formula	functional	remark	single-path rate of adatom descent at the step via atomic exchange at 25 °C [s⁻¹]	single-path rate of adatom descent at the step via atomic exchange at 100 °C [s⁻¹]	single-path rate of adatom descent at the step via atomic exchange at 250 °C [s⁻¹]	single-path rate of adatom descent at the step via atomic exchange at 400 °C [s⁻¹]
single In atom adsorbed at a close-packed step of Au(100)	transition-state theory on r2SCAN+rVV10	this method missed its lab check on barriers; the prefactor is assumed, and may be tenfold off	67000	2.3e+06	1.3e+08	1.2e+09
single Ru atom adsorbed at a close-packed step of Pd(100)	transition-state theory on r2SCAN+rVV10 with PBEsol's prefactor	this method missed its lab check on barriers; the adatom is metastable, as it's lower once it enters or rearranges the surface; the slab's magnetism may be an artefact; the prefactor is assumed, and may be tenfold off	17000	770000	6.1e+07	6.9e+08